According to r2SCAN+rVV10, Ge2 La6 P1 Te3 [C2/m] has an occupied Ge 4p band centre relative to EF of -1.21 eV, a per-atom electron population of the occupied P(3p) states of 3.9, an occupied P 3p band centre relative to EF of -2.46 eV, a per-atom electron population of the occupied Te(5s) states of 1.6, an occupied Te 5s band centre relative to EF of -11.66 eV and a per-atom electron population of the occupied Te(5p) states of 4.4. According to r2SCAN+rVV10, La4GeBiS2 [P2/m] has an occupied S 3p band centre relative to EF of -4.24 eV. According to r2SCAN+rVV10, Pd1 Si1 Te4 [C2/m] has an occupied Te 5p band centre relative to EF of -3.19 eV. According to r2SCAN meta-GGA, Na1 Np2 Pd1 Se4 [Cmcm] has an occupied Se 4p band centre relative to EF of -3.09 eV. At the r2SCAN meta-GGA level, Ni2 P4 U3 [C2/m] shows an occupied P 3p band centre relative to EF of -3.51 eV. According to r2SCAN meta-GGA, Cu1 Hf1 S4 Ti1 [Imma] has an occupied S 3p band centre relative to EF of -4.30 eV. According to r2SCAN meta-GGA, Co5 Lu1 P3 [Pnma] has an occupied P 3p band centre relative to EF of -5.47 eV. According to r2SCAN+rVV10, As2 Cd1 Eu2 [Cmc21] has an occupied As 4s band centre relative to EF of -11.16 eV, a per-atom electron population of the occupied As(4p) states of 4.0 and an occupied As 4p band centre relative to EF of -2.87 eV.